First-principles data

PBEsol gives PbMg3TeSSe2 (space group Cm) a frequency of the lowest Γ-point optical mode (negative values denote imaginary frequencies) of 52.67 cm^-1, a direction-averaged optical dielectric constant of 6.494 and a mean long-wavelength refractive index of 2.548.
HISS predicts that the W-Ta-Al compound W2TaAl3 (space group Cmmm) has a calculated electronic band gap of 0.00 eV.
PBEsol gives InGa4NAs4 (space group R3m) a Voigt–Reuss–Hill shear modulus of 41.34 GPa, an E_VRH of 105.0 GPa, a C11 of 139.7 GPa, a C12 of 48.55 GPa, a C13 of 38.87 GPa and a C33 of 153.5 GPa.
MS-B86bl predicts that V4InGeN2 (space group P-6m2) (remark: doubtful: it includes the strain energy of another functional's geometry) has an enthalpy of formation of -0.62 eV/atom.
r2SCAN predicts that hexagonal Gd2O3 has a highest zone-center phonon frequency of the computed cell of 582.7 cm^-1 and a highest spin moment of any atom of 6.906 μB.
r2SCAN predicts that WTaAl2 (space group Cmmm) (remark: without LO-TO splitting) has a maximum zone-center phonon frequency (no LO-TO splitting) of 360 cm^-1.
evGW0@r²SCAN predicts that the tin sulfide Sn2S3 (space group C2/m) has a calculated electronic band gap of 0.82 eV. Experiment gives Sn2S3 (Pnma) a band gap of 1.09 eV.
r2SCAN gives K2TeO4 (space group I-42m) a calculated smallest direct gap of 3.767 eV.